DFT results

Within DFT (PBEsol), Zn3BN3 in P4/mmm is found to have a density of states within about 0.2 eV of the Fermi level of 0.068 states/eV per atom, an elastic constant C11 of 285.5 GPa, an elastic constant C12 of 81.68 GPa, an elastic constant C13 of 84.02 GPa, an elastic constant C33 of 277.8 GPa and an elastic constant C44 of 18.90 GPa. the Au-Pt-Zn compound AuPt2Zn in I-4m2, No. 119 (-3% equibiaxial strain in (001), other strain components zero) was studied in DFT (PBEsol), where its density of states within about 0.2 eV of the Fermi level equals 0.613 states/eV per atom, its mean Fermi velocity equals 4.113 10⁵ m/s, its energy relative to the unstrained cell equals 41.27 meV/atom and its mean in-plane stress, positive in tension equals -15.82 GPa.